We ran r2SCAN meta-GGA on Ru3Ta2Ge2 in R3m, rhombohedral and found that its number of 5d electrons per tantalum atom in filled states is 3.7, its centroid of the occupied Ta 5d PDOS (E_VBM = 0) is -3.06 eV, its number of 4d electrons per ruthenium atom in filled states is 7.4, its centroid of the occupied Ru 4d PDOS (E_VBM = 0) is -2.94 eV, its number of 4s electrons per germanium atom in filled states is 1.3 and its centroid of the occupied Ge 4s PDOS (E_VBM = 0) is -9.61 eV.
When Zn2Pt3Sc3 in P6_3/mcm, hexagonal is calculated with r2SCAN meta-GGA, the number of 3d electrons per scandium atom in filled states is 1.8, the Sc 3d-band center vs. E_F (occupied states) is -2.49 eV, the number of 5d electrons per platinum atom in filled states is 9.1, the Pt 5d-band center vs. E_F (occupied states) is -3.68 eV, the number of 3d electrons per zinc atom in filled states is 10 and the Zn 3d-band center vs. E_F (occupied states) is -7.39 eV.